Relaxed structures from a DFT study of interstitial H near the interface of HfO2 on In-terminated InAs(001)

They can include metastable forms and reference structures, such as a clean host or a free molecule. Learned potentials proposed many of the starting structures, and made any amorphous part.

A periodic cell (As40H3Hf42In48O95, charge +1), relaxed in r2SCAN:
228
Lattice="12.2171 0 0 0 12.2171 0 -0.5656 0.4822 28.2393" pbc="T T T"
O 0.898 0.747 0.064
In 5.889 3.27 0.241
In 12.069 2.764 0.296
In 8.606 6.894 0.418
In 9.29 11.906 0.451
In 2.859 0.09 0.78
In 2.769 6.534 0.759
As 10.66 7.963 1.616
As 1.224 4.646 1.727
As 7.375 4.904 1.719
As 7.354 10.794 1.784
As 10.367 1.618 1.855
As 4.561 1.677 1.941
As 4.535 8.04 1.868
As 1.294 10.679 2.06
In 11.908 6.233 3.218
In 2.899 3.246 3.271
In 8.859 3.301 3.281
In 9.023 9.295 3.254
In 5.981 0.113 3.445
In 11.993 0.139 3.385
In 5.901 6.343 3.375
In 2.904 9.271 3.527
As 1.356 1.712 4.816
As 10.449 4.735 4.831
As 1.275 7.675 4.846
As 7.458 1.726 4.899
As 4.352 4.789 4.853
As 7.493 7.829 4.859
As 10.441 10.84 4.881
As 4.429 10.854 4.979
In 12.036 3.222 6.341
In 12.013 9.285 6.343
In 2.842 0.191 6.392
In 8.964 0.168 6.42
In 5.876 3.244 6.373
In 2.81 6.242 6.426
In 8.957 6.269 6.384
In 5.972 9.314 6.443
As 4.34 1.735 7.921
As 10.537 1.683 7.892
As 7.398 4.775 7.903
As 4.383 7.78 7.903
As 10.495 7.78 7.91
As 1.353 10.8 7.871
As 1.273 4.75 7.962
As 7.48 10.842 7.986
In 8.997 3.256 9.339
In 5.861 0.164 9.396
In 2.877 9.298 9.444
In -0.187 12.303 9.382
In 2.821 3.245 9.473
In 5.877 6.284 9.463
In 12.002 6.319 9.502
In 9.002 9.263 9.496
As 7.452 1.724 10.799
As 1.268 1.661 10.914
As 4.3 4.831 11.013
As 10.412 4.799 10.968
As 7.411 7.771 11.034
As 10.653 10.703 10.984
As 4.416 10.809 10.963
As 1.335 7.839 11.051
In 8.963 12.285 12.16
In 5.997 3.315 12.308
In 11.924 3.196 12.384
In 2.821 12.345 12.373
In 2.788 6.334 12.646
In 8.928 6.282 12.605
In 5.939 9.33 12.586
In -0.019 9.35 12.771
As 4.495 1.677 13.647
As 10.219 1.693 13.741
As 7.695 10.835 13.896
As 1.235 4.594 14.025
As 7.348 4.693 14.127
As 10.554 7.682 14.185
As 4.282 7.963 14.184
As 1.51 11.061 14.247
In 5.982 12.371 15.112
In 3.093 3.161 15.215
In 11.813 0.419 15.305
In 8.517 2.728 15.498
In 11.508 5.554 15.496
In 5.607 6.11 15.464
In 9.337 9.528 15.622
In 3.223 9.738 15.949
O 3.942 4.896 16.048
O 11.048 10.794 16.049
O 10.056 4.158 16.149
O 5.157 10.821 16.224
O 6.691 1.696 16.445
O 2.749 1.694 16.593
O -0.144 2.016 16.771
H 8.266 9.323 16.962
O 9.425 1.698 17.19
O 1.557 9.268 17.33
O 5.609 6.369 17.639
O 8.372 6.549 17.633
O 10.938 8.317 17.635
O 11.786 5.389 17.683
Hf -0.301 10.089 17.741
Hf 10.703 3.22 17.823
O 4.12 9.076 17.818
Hf 1.46 1.687 17.989
Hf 3.907 5.299 18.043
Hf 5.674 10.38 18.174
Hf 5.846 1.813 18.271
O 4.719 3.372 18.301
O 0.787 11.954 18.28
Hf 10.152 6.697 18.444
O 2.298 3.896 18.491
O 7.525 11.416 18.532
O 4.889 12.294 18.499
O 2.295 6.526 18.641
O 10.114 10.906 18.627
Hf 9.077 0.507 18.808
Hf 7.037 6.828 19.019
O 6.904 8.901 19.004
O 9.741 4.614 19.15
Hf 2.566 8.693 19.083
O 0.119 3.086 19.195
O 7.551 2.042 19.275
Hf 0.852 5.102 19.314
O 10.022 2.147 19.643
O 2.566 1.294 19.677
O 0.436 9.64 19.703
Hf 8.629 9.974 19.724
O 9.02 7.771 19.847
O 2.888 10.588 19.779
O 4.343 5.122 20.039
O 11.703 6.827 20.041
O 7.218 5.084 20.068
Hf 3.484 3.226 20.226
O 4.334 7.908 20.17
O 5.33 10.465 20.245
Hf 8.451 3.52 20.329
O 5.039 1.901 20.421
Hf 1.226 11.573 20.354
Hf 4.235 12.133 20.471
O 11.704 12.543 20.585
H 11.439 6.188 20.737
O 8.981 11.868 20.754
O 2.109 4.915 20.958
Hf 11.512 2.391 21.111
O 1.81 7.865 21.084
O 10.226 9.562 21.242
O -0.361 4.615 21.38
Hf 3.442 6.519 21.402
Hf -0.009 8.609 21.415
O 6.875 7.311 21.453
Hf 5.605 8.911 21.493
O 7.672 9.77 21.691
O 1.186 2.562 21.835
O 2.63 12.212 21.819
O 5.792 12.363 21.905
O 9.701 3.231 22.006
O 6.954 3.305 22.029
O 8.876 5.853 22.038
Hf 8.88 7.963 22.004
Hf 10.542 11.546 22.099
O 0.419 10.488 22.192
O 3.712 2.94 22.258
Hf 6.889 5.32 22.343
O 4.981 5.63 22.499
Hf 5.491 1.977 22.604
O 10.872 7.467 22.622
O 11.163 1.191 22.721
O 4.205 8.078 22.76
Hf 1.388 4.502 22.873
Hf 10.504 5.052 22.881
Hf 2.298 1.487 23.228
O 5.574 10.117 23.22
Hf 7.138 11.418 23.162
O 2.706 5.908 23.296
O 9.021 12.262 23.423
O 0.048 5.631 23.847
Hf 9.811 1.937 24.019
O 8.603 8.071 23.958
O 4.069 1.09 24.083
O 6.687 1.072 24.087
O 10.837 10.634 24.052
O 11.061 3.506 24.181
O 1.863 3.202 24.308
O 6.84 5.37 24.345
O 0.998 0.452 24.356
Hf 4.518 6.166 24.418
Hf 0.719 10.628 24.438
Hf 4.256 9.277 24.553
O 9.808 5.769 24.699
O 0.389 8.597 24.656
O 2.741 10.611 24.714
Hf 10.59 7.847 24.796
O 8.363 3.048 24.883
O 5.751 7.835 25.048
O 7.742 10.541 24.958
O 3.183 7.67 25.241
O 4.123 4.556 25.397
O 10.63 0.947 25.548
Hf 7.466 8.588 25.722
Hf 9.593 11.207 25.667
Hf 11.569 4.834 25.752
Hf 8.237 4.882 25.916
Hf 6.985 1.837 25.952
O 9.697 9.138 26.037
O 5.037 10.453 26.048
Hf 3.896 12.27 25.999
Hf 1.35 7.389 26.099
O 1.363 5.361 26.193
Hf 0.34 1.036 26.32
Hf 2.536 3.69 26.289
O 11.525 6.853 26.25
O 0.233 11.128 26.354
O 2.417 1.475 26.468
O 8.207 0.5 26.636
O 0.253 3.145 26.592
O 8.073 6.771 26.616
O 5.265 1.272 26.69
O 6.892 3.65 26.976
O 10.003 4.37 26.976
H 2.897 6.744 27.397
O 1.018 8.472 27.736
O 6.92 8.92 27.654
O 10.075 11.18 27.672
O 3.482 11.505 27.848
O 3.38 4.092 27.977
In -0.417 10.013 28.206
In 5.171 10.121 28.214

A periodic cell (As40H3Hf42In48O95, charge -1), relaxed in r2SCAN:
228
Lattice="12.2171 0 0 0 12.2171 0 -0.5656 0.4822 28.2393" pbc="T T T"
O 0.858 0.813 0.053
In 11.995 2.812 0.194
In 5.887 3.296 0.17
In 8.639 6.905 0.374
In 9.284 11.95 0.481
In 2.873 0.19 0.669
In 2.751 6.538 0.825
As 10.67 7.99 1.605
As 1.192 4.631 1.722
As 7.382 4.919 1.681
As 7.352 10.795 1.788
As 4.582 1.709 1.917
As 10.377 1.664 1.861
As 4.538 8.049 1.89
As 1.348 10.767 2.028
In 2.892 3.249 3.245
In 11.898 6.243 3.201
In 9.024 9.295 3.245
In 8.842 3.315 3.267
In 5.968 0.121 3.428
In 12.008 0.168 3.362
In 5.917 6.343 3.36
In 2.893 9.308 3.508
As 1.361 1.725 4.822
As 10.439 4.744 4.825
As 4.352 4.792 4.836
As 1.272 7.692 4.828
As 7.45 1.73 4.891
As 7.497 7.831 4.861
As 10.452 10.855 4.861
As 4.429 10.864 4.982
In 12.028 3.23 6.336
In 12.008 9.291 6.333
In 2.836 0.193 6.395
In 8.964 0.168 6.406
In 5.867 3.245 6.366
In 2.809 6.252 6.406
In 8.954 6.266 6.389
In 5.97 9.315 6.44
As 4.339 1.733 7.921
As 10.535 1.679 7.887
As 7.394 4.767 7.905
As 4.381 7.777 7.901
As 10.498 7.777 7.907
As 1.35 10.792 7.872
As 1.275 4.757 7.952
As 7.484 10.839 7.982
In 8.989 3.239 9.347
In 12.02 12.29 9.386
In 5.857 12.374 9.398
In 2.813 3.241 9.47
In 5.872 6.275 9.468
In 12.002 6.314 9.508
In 9 9.249 9.499
In 2.874 9.289 9.454
As 7.444 1.71 10.808
As 1.271 1.643 10.908
As 4.294 4.818 11.013
As 10.413 4.781 10.966
As 7.402 7.764 11.036
As 10.641 10.692 10.985
As 4.419 10.798 10.966
As 1.337 7.825 11.061
In 8.907 12.226 12.185
In 5.972 3.288 12.326
In 11.921 3.164 12.388
In 2.826 12.335 12.387
In 8.903 6.249 12.605
In 5.962 9.347 12.617
In 2.791 6.315 12.667
In -0.026 9.343 12.78
As 4.497 1.646 13.686
As 10.21 1.649 13.714
As 1.257 4.544 14.02
As 7.757 10.744 13.96
As 7.337 4.664 14.132
As 10.573 7.616 14.157
As 4.296 7.943 14.186
As 1.511 11.041 14.248
In 6.018 12.302 15.104
In 11.794 0.392 15.31
In 3.109 3.142 15.276
In 8.513 2.673 15.489
In 11.508 5.48 15.476
In 5.621 6.098 15.501
In 9.482 9.3 15.85
In 3.218 9.697 15.973
O 11.097 10.751 16.046
O 10.055 4.083 16.097
O 3.944 4.899 16.061
O 5.147 10.78 16.22
O 6.684 1.663 16.422
O 2.749 1.665 16.626
O -0.131 1.959 16.76
H 8.098 9.321 16.876
O 9.434 1.655 17.162
O 1.546 9.215 17.326
O 10.832 8.346 17.507
O 11.779 5.279 17.627
O 8.436 6.525 17.629
O 5.647 6.349 17.652
Hf 10.721 3.19 17.804
O 4.101 9.049 17.834
Hf -0.255 10.11 17.77
Hf 1.456 1.629 18.03
Hf 3.914 5.296 18.076
Hf 5.665 10.345 18.185
Hf 5.833 1.779 18.258
O 4.741 3.359 18.294
O 0.788 11.895 18.287
O 2.318 3.912 18.52
Hf 10.247 6.68 18.467
O 7.51 11.393 18.515
O 4.88 12.26 18.487
O 10.094 10.868 18.578
O 2.348 6.527 18.68
Hf 9.074 0.463 18.784
Hf 7.116 6.815 19.019
O 6.903 8.878 19.004
O 9.75 4.573 19.134
Hf 2.538 8.651 19.119
O 7.551 2.006 19.236
O 0.136 3.032 19.157
Hf 0.803 5.138 19.379
O 10.03 2.105 19.616
O 2.621 1.305 19.676
O -0.285 6.885 19.709
O 0.454 9.573 19.715
Hf 8.629 9.939 19.736
O 9.023 7.744 19.842
O 2.882 10.582 19.769
O 4.385 5.117 20.058
O 7.276 5.073 20.094
Hf 3.489 3.213 20.214
O 4.297 7.932 20.209
Hf 8.455 3.466 20.296
O 5.337 10.448 20.256
O 5.063 1.879 20.406
Hf 1.196 11.424 20.481
Hf 4.218 12.117 20.459
O 11.739 12.506 20.55
O 8.998 11.849 20.727
O 2.142 4.891 20.974
Hf 11.549 2.369 21.065
O 10.242 9.55 21.116
O 1.788 7.817 21.152
O -0.299 4.516 21.29
Hf -0.163 8.283 21.267
Hf 3.436 6.51 21.42
H 10.686 6.781 21.443
O 6.866 7.3 21.419
Hf 5.621 8.89 21.51
O 7.713 9.753 21.715
O 1.223 2.522 21.816
O 2.636 12.16 21.839
O 5.776 12.338 21.913
O 9.715 3.249 21.952
O 6.963 3.289 22.004
Hf 8.997 7.966 22.07
Hf 10.571 11.518 22.091
O 8.806 5.904 22.224
O 0.37 10.472 22.211
O 3.734 2.908 22.254
Hf 6.864 5.319 22.299
O 4.966 5.632 22.534
Hf 5.505 1.968 22.583
O 11.186 1.175 22.675
Hf 10.541 5.097 22.709
O 4.204 8.072 22.788
Hf 1.375 4.48 22.856
O 10.888 8.141 23.052
Hf 7.156 11.423 23.142
Hf 2.311 1.468 23.218
O 2.7 5.875 23.316
O 5.614 10.082 23.253
O 9.006 12.333 23.37
O 0.024 5.741 23.688
Hf 9.861 1.981 23.96
O 11.18 3.525 24.038
O 8.498 8.053 24.026
O 4.073 1.076 24.1
O 6.681 1.085 24.082
O 10.845 10.823 24.11
O 1.897 3.189 24.295
O 6.83 5.35 24.341
O 1.02 0.469 24.377
Hf 4.487 6.162 24.44
Hf 0.689 10.615 24.404
Hf 4.227 9.268 24.55
O 9.844 5.729 24.653
O 2.744 10.629 24.717
O 8.403 3.057 24.853
Hf 10.477 7.846 24.964
O 0.341 8.71 24.965
O 7.741 10.611 24.962
O 5.701 7.815 25.102
O 3.141 7.678 25.268
O 4.153 4.542 25.43
O 10.622 1.034 25.548
Hf 11.597 4.836 25.651
Hf 7.404 8.661 25.697
Hf 9.583 11.287 25.7
Hf 8.242 4.923 25.817
Hf 7 1.865 25.926
O 5.059 10.44 26.044
Hf 3.915 12.264 25.981
O 1.395 5.371 26.072
O 9.629 9.241 26.107
Hf 1.326 7.417 26.182
Hf 0.33 1.047 26.298
Hf 2.529 3.696 26.271
O 11.538 6.784 26.32
O 0.249 11.186 26.384
O 2.434 1.46 26.537
O 0.29 3.175 26.544
O 8.159 6.826 26.564
O 8.206 0.544 26.67
O 5.284 1.284 26.675
O 6.908 3.686 26.936
O 10.06 4.335 26.92
H 2.868 6.709 27.462
O 6.893 8.901 27.673
O 10.101 11.266 27.708
O 1.005 8.47 27.858
O 3.513 11.506 27.851
O 3.353 4.091 27.985
In -0.383 10.089 28.199
In 5.162 10.117 28.215

A periodic cell (As40H3Hf42In48O95, charge -1), relaxed in r2SCAN:
228
Lattice="12.2171 0 0 0 12.2171 0 -0.5656 0.4822 28.2393" pbc="T T T"
O 0.843 0.713 0.032
In 12.024 2.746 0.215
In 5.881 3.239 0.176
In 8.606 6.857 0.416
In 9.296 11.892 0.434
In 2.848 0.113 0.7
In 2.761 6.508 0.774
As 10.659 7.943 1.612
As 1.203 4.612 1.708
As 7.348 4.875 1.709
As 10.368 1.61 1.845
As 7.363 10.783 1.788
As 4.553 1.668 1.922
As 4.531 8.025 1.873
As 1.302 10.682 2.014
In 11.907 6.211 3.207
In 9.026 9.278 3.249
In 2.889 3.231 3.252
In 8.845 3.283 3.265
In 5.962 0.101 3.43
In 11.999 0.123 3.357
In 5.895 6.327 3.373
In 2.89 9.277 3.504
As 1.345 1.702 4.813
As 10.434 4.722 4.825
As 1.268 7.674 4.837
As 7.443 1.714 4.893
As 4.336 4.779 4.852
As 7.487 7.819 4.861
As 10.443 10.836 4.874
As 4.417 10.845 4.979
In 12.023 3.214 6.341
In 12.009 9.281 6.344
In 2.833 0.187 6.394
In 8.957 0.161 6.415
In 5.868 3.24 6.373
In 2.802 6.247 6.426
In 8.952 6.261 6.388
In 5.965 9.31 6.447
As 4.33 1.734 7.923
As 10.521 1.68 7.899
As 7.388 4.774 7.911
As 4.373 7.785 7.914
As 10.49 7.778 7.913
As 1.343 10.799 7.88
As 1.259 4.755 7.961
As 7.472 10.842 7.991
In 5.852 0.169 9.41
In 8.98 3.251 9.36
In 12.018 12.304 9.398
In 2.814 3.256 9.475
In 5.874 6.293 9.481
In 11.993 6.321 9.522
In 2.871 9.307 9.469
In 8.999 9.262 9.508
As 7.424 1.736 10.825
As 1.26 1.676 10.913
As 4.29 4.841 11.019
As 10.394 4.801 10.983
As 10.632 10.716 10.998
As 4.409 10.824 10.986
As 1.325 7.845 11.07
As 7.403 7.786 11.051
In 8.906 12.265 12.195
In 11.913 3.197 12.405
In 5.961 3.322 12.354
In 2.821 12.382 12.396
In 8.893 6.272 12.637
In 5.967 9.379 12.629
In 2.794 6.349 12.675
In -0.035 9.367 12.796
As 4.453 1.722 13.722
As 10.201 1.691 13.73
As 1.246 4.588 14.033
As 7.739 10.806 13.975
As 7.309 4.707 14.172
As 10.574 7.634 14.178
As 4.315 7.96 14.194
As 1.497 11.09 14.242
In 6.016 12.404 15.107
In 11.772 0.428 15.333
In 3.062 3.206 15.343
In 8.539 2.747 15.519
In 11.55 5.527 15.55
In 5.579 6.109 15.582
In 9.452 9.336 15.832
In 3.26 9.774 15.916
O 11.062 10.773 16.023
O 3.855 4.978 16.144
O 10.066 4.158 16.153
O 5.157 10.869 16.211
O 6.687 1.767 16.435
O 2.77 1.723 16.695
O -0.129 2.038 16.739
H 8.075 9.338 16.873
O 9.454 1.679 17.177
O 1.592 9.298 17.264
O 10.826 8.341 17.478
O 8.337 6.559 17.648
O 11.776 5.322 17.735
O 5.569 6.366 17.72
Hf -0.249 10.114 17.731
O 4.21 9.07 17.759
Hf 10.73 3.228 17.855
Hf 1.405 1.639 18.043
Hf 3.777 5.409 18.156
Hf 5.715 10.423 18.168
O 0.712 11.931 18.236
Hf 5.847 1.893 18.272
O 4.75 3.501 18.409
Hf 10.178 6.688 18.432
O 2.255 4.011 18.508
O 7.547 11.412 18.531
O 4.96 12.347 18.47
O 10.11 10.872 18.578
O 2.231 6.678 18.715
Hf 9.099 0.483 18.793
Hf 2.657 8.777 19.02
O 6.915 8.936 19.037
O 9.675 4.59 19.123
Hf 7.035 6.852 19.058
O 0.121 3.014 19.205
O 7.56 2.041 19.254
Hf 0.784 5.191 19.544
O 2.87 10.776 19.528
O 10.013 2.124 19.637
O 2.598 1.357 19.678
O 0.409 9.565 19.653
Hf 8.67 9.945 19.734
O 9.005 7.764 19.828
O 11.648 6.899 19.864
O 7.15 5.069 20.091
O 4.475 7.859 20.143
Hf 3.5 3.189 20.161
O 3.953 5.192 20.223
O 5.269 10.46 20.224
Hf 8.441 3.515 20.328
O 5.081 1.886 20.41
Hf 4.203 12.159 20.421
Hf 1.194 11.361 20.483
O 11.759 12.453 20.567
O 9.047 11.832 20.736
H 1.927 4.143 20.809
Hf 11.505 2.29 21.107
O 2.123 8.484 21.053
Hf 0.116 8.184 21.227
O 10.255 9.465 21.233
O -0.361 4.417 21.336
O 1.313 6.235 21.344
Hf 3.328 6.757 21.503
O 6.947 7.334 21.458
Hf 5.652 8.922 21.471
O 7.695 9.79 21.695
O 2.644 12.128 21.818
O 1.108 2.417 21.945
O 5.788 12.336 21.902
O 9.67 3.168 22.004
O 6.927 3.301 22.039
O 8.908 5.813 22.003
Hf 8.951 7.929 21.987
Hf 10.575 11.413 22.106
O 3.681 2.892 22.225
O 0.382 10.431 22.215
Hf 6.903 5.332 22.326
O 5.05 5.786 22.477
Hf 5.486 1.954 22.589
O 11.111 1.085 22.701
Hf 1.453 4.453 22.72
O 10.917 7.384 22.655
Hf 10.561 5.016 22.811
O 4.193 8.174 22.761
Hf 2.302 1.442 23.244
Hf 7.138 11.392 23.159
O 2.847 5.746 23.312
O 5.615 10.088 23.26
O 9.037 12.148 23.462
O 0.114 5.491 23.8
Hf 9.777 1.892 23.965
O 8.638 8.043 23.952
O 4.094 1.058 24.103
O 6.716 1.065 24.071
O 10.838 10.506 24.078
O 11.018 3.446 24.159
O 1.895 3.184 24.285
O 0.998 12.609 24.348
O 6.847 5.335 24.356
Hf 4.598 6.073 24.439
Hf 0.738 10.551 24.368
Hf 4.283 9.235 24.573
O 9.846 5.724 24.669
O 0.448 8.54 24.681
O 2.755 10.564 24.734
Hf 10.627 7.826 24.777
O 8.363 3.014 24.886
O 7.742 10.498 24.989
O 5.784 7.802 25.05
O 3.226 7.593 25.238
O 4.214 4.454 25.427
O 10.613 0.905 25.518
Hf 9.594 11.159 25.642
Hf 11.626 4.771 25.678
Hf 7.508 8.545 25.713
Hf 6.986 1.822 25.944
Hf 8.288 4.85 25.882
Hf 3.914 12.235 25.996
Hf 1.387 7.339 26.104
O 9.712 9.085 26.06
O 5.055 10.44 26.067
Hf 2.555 3.631 26.243
O 1.409 5.314 26.175
O 11.569 6.789 26.206
Hf 0.309 0.968 26.28
O 0.222 11.076 26.326
O 2.409 1.406 26.491
O 8.196 0.484 26.641
O 0.281 3.095 26.551
O 8.101 6.722 26.627
O 5.259 1.273 26.698
O 6.929 3.631 26.983
O 10.057 4.318 26.957
H 2.924 6.699 27.429
O 1.021 8.424 27.746
O 6.926 8.877 27.655
O 10.068 11.154 27.666
O 3.508 11.479 27.863
O 3.358 4.035 27.971
In -0.414 9.988 28.159
In 5.194 10.098 28.213

A periodic cell (As40H3Hf42In48O95, charge -1), relaxed in r2SCAN:
228
Lattice="12.2171 0 0 0 12.2171 0 -0.5656 0.4822 28.2393" pbc="T T T"
O 0.8 0.714 0.023
In 5.844 3.256 0.214
In 11.992 2.725 0.255
In 8.599 6.88 0.419
In 9.271 11.901 0.447
In 2.825 0.146 0.656
In 2.742 6.512 0.758
As 10.659 7.96 1.605
As 1.189 4.616 1.711
As 7.351 4.888 1.708
As 7.344 10.783 1.794
As 10.341 1.601 1.878
As 4.54 1.657 1.927
As 4.515 8.019 1.872
As 1.311 10.707 2.008
In 2.885 3.238 3.244
In 11.904 6.224 3.2
In 9.024 9.284 3.244
In 8.838 3.3 3.275
In 5.965 0.106 3.436
In 12.003 0.122 3.364
In 5.897 6.335 3.368
In 2.888 9.288 3.494
As 1.358 1.701 4.809
As 10.446 4.728 4.824
As 4.35 4.773 4.84
As 1.277 7.677 4.828
As 7.449 1.718 4.896
As 7.497 7.817 4.856
As 10.451 10.83 4.872
As 4.425 10.841 4.977
In 12.043 3.218 6.33
In 12.025 9.281 6.336
In 2.849 0.187 6.389
In 8.975 0.164 6.404
In 5.881 3.244 6.372
In 2.822 6.245 6.402
In 8.965 6.261 6.384
In 5.981 9.309 6.436
As 4.354 1.729 7.917
As 10.551 1.675 7.883
As 1.296 4.749 7.943
As 7.414 4.764 7.91
As 4.401 7.766 7.897
As 10.515 7.77 7.902
As 1.367 10.792 7.872
As 7.498 10.836 7.973
In 9.02 3.242 9.348
In 5.888 0.166 9.389
In 2.902 9.288 9.443
In -0.167 12.304 9.385
In 2.847 3.254 9.467
In -0.182 6.315 9.494
In 5.904 6.285 9.473
In 9.032 9.262 9.487
As 7.48 1.708 10.806
As 1.296 1.67 10.903
As 4.455 10.798 10.945
As 4.333 4.824 11.016
As 10.462 4.784 10.957
As 7.449 7.778 11.03
As 10.671 10.706 10.98
As 1.364 7.829 11.051
In 8.958 12.247 12.197
In 6.032 3.308 12.325
In 2.864 12.348 12.344
In 11.966 3.192 12.413
In 8.982 6.278 12.584
In 6.014 9.373 12.598
In 2.823 6.326 12.659
In 0.016 9.365 12.766
As 4.547 1.643 13.643
As 10.257 1.669 13.733
As 1.295 4.579 14.047
As 7.799 10.768 13.972
As 7.454 4.671 14.097
As 4.344 7.969 14.144
As 10.633 7.644 14.167
As 1.538 11.088 14.211
In 6.091 12.378 15.105
In 3.139 3.106 15.231
In 11.841 0.429 15.341
In 5.725 6.124 15.385
In 8.614 2.718 15.54
In 11.561 5.531 15.528
In 9.517 9.326 15.835
O 4.148 4.804 15.927
In 3.301 9.79 15.871
O 11.115 10.786 16.079
O 10.138 4.13 16.171
O 5.196 10.866 16.208
O 6.757 1.731 16.436
O 2.77 1.696 16.637
O -0.091 2.009 16.755
H 8.186 9.315 16.925
O 9.509 1.678 17.216
O 1.6 9.376 17.212
O 5.737 6.394 17.551
O 8.518 6.557 17.647
O 10.932 8.34 17.584
O 11.842 5.405 17.696
O 4.217 9.069 17.725
Hf -0.229 10.123 17.777
Hf 10.791 3.222 17.897
Hf 4.02 5.316 17.906
O 2.42 6.609 17.97
Hf 1.469 1.675 18.057
Hf 5.728 10.41 18.175
Hf 5.894 1.848 18.275
O 4.792 3.426 18.327
O 0.767 11.941 18.34
O 2.346 3.996 18.455
O 7.575 11.404 18.514
O 4.957 12.331 18.465
Hf 10.297 6.687 18.561
O 10.147 10.857 18.662
Hf 9.131 0.492 18.829
Hf 2.651 8.723 18.917
Hf 7.147 6.824 18.971
O 6.911 8.895 19.014
O 0.169 2.993 19.201
O 9.76 4.603 19.164
Hf 1.138 5.538 19.161
O 7.596 2.025 19.276
O 2.897 10.668 19.623
O 2.689 1.419 19.662
O 10.038 2.143 19.672
O 0.583 9.492 19.712
Hf 8.641 9.964 19.771
O 4.222 5.331 19.936
O 9.037 7.776 19.886
O 7.205 5.082 20.042
O 11.809 6.842 20.003
H 1.963 7.123 19.994
Hf 3.51 3.34 20.185
O 5.322 10.494 20.217
Hf 8.466 3.523 20.337
O 4.118 8.089 20.281
O 5.082 1.956 20.406
Hf 4.216 12.19 20.411
Hf 1.198 11.402 20.461
O 11.745 12.485 20.605
O 8.992 11.859 20.754
O 2.055 4.917 20.963
Hf 11.555 2.415 21.107
O 10.162 9.542 21.317
O 6.82 7.331 21.437
Hf -0.093 8.357 21.379
Hf 3.253 6.637 21.519
Hf 5.563 8.94 21.506
O -0.371 4.442 21.575
O 7.617 9.785 21.71
O 1.215 2.489 21.849
O 2.631 12.147 21.79
O 5.762 12.366 21.888
O 9.63 3.218 22.031
O 6.926 3.317 22.011
O 1.595 7.811 22.027
O 8.81 5.85 22.052
Hf 8.817 7.955 22.051
Hf 10.559 11.527 22.111
O 3.702 2.913 22.244
O 0.346 10.457 22.199
Hf 6.814 5.329 22.293
O 4.909 5.619 22.443
Hf 5.48 1.99 22.572
O 11.132 1.198 22.711
O 10.767 7.414 22.708
O 4.249 8.034 22.837
Hf 1.347 4.442 22.878
Hf 10.485 5.081 22.871
Hf 2.298 1.444 23.211
O 5.524 10.124 23.238
Hf 7.098 11.422 23.16
O 2.719 5.769 23.395
O 8.986 12.242 23.421
O 0.028 5.606 23.907
Hf 9.745 1.96 23.953
O 8.526 8.066 24.004
O 4.055 1.049 24.1
O 6.666 1.08 24.076
O 10.814 10.65 24.079
O 10.979 3.508 24.22
O 1.834 3.125 24.333
O 6.753 5.368 24.321
O 0.995 12.623 24.342
Hf 4.523 6.101 24.418
Hf 0.693 10.566 24.387
Hf 4.226 9.229 24.582
O 9.754 5.752 24.737
O 2.714 10.57 24.738
O 0.29 8.595 24.778
O 8.301 3.052 24.883
Hf 10.525 7.809 24.86
O 7.699 10.553 24.97
O 5.712 7.812 25.118
O 3.145 7.629 25.263
O 10.577 0.953 25.512
O 4.128 4.51 25.455
Hf 9.558 11.219 25.65
Hf 7.416 8.61 25.747
Hf 11.531 4.808 25.761
Hf 6.944 1.831 25.947
Hf 8.199 4.877 25.901
Hf 3.871 12.234 25.982
Hf 1.311 7.356 26.102
O 9.642 9.145 26.064
O 5.031 10.431 26.062
O 1.335 5.33 26.226
Hf 0.278 1.01 26.258
Hf 2.503 3.668 26.287
O 11.473 6.811 26.312
O 0.21 11.123 26.336
O 2.385 1.422 26.536
O 0.221 3.122 26.589
O 8.031 6.766 26.626
O 8.17 0.51 26.654
O 5.23 1.248 26.691
O 6.845 3.642 26.979
O 9.947 4.332 27
H 2.893 6.708 27.416
O 6.903 8.919 27.701
O 10.057 11.19 27.666
O 1.001 8.446 27.752
O 3.473 11.471 27.854
O 3.315 4.044 28.01
In -0.417 10.028 28.158
In 5.144 10.112 28.225
